Crystal  System  Method  Remark  ⁶⁷Zn quadrupolar coupling constant C_Q [MHz]
a-InGaZnO4 at a low density of 5.53 g/cm³  Zn atom (bonded to 4 O; 2.69 Å from the defect) at interstitial H (charge +1; as a hydroxyl; nearest metals In at 2.6 Å, Zn at 2.7 Å, In at 2.8 Å, Ga at 3.0 Å and In at 3.1 Å)  HSE06 on r2SCAN geometries  such values missed their lab check; a learned potential made the glass; the sign means little, as η is near 1  12.7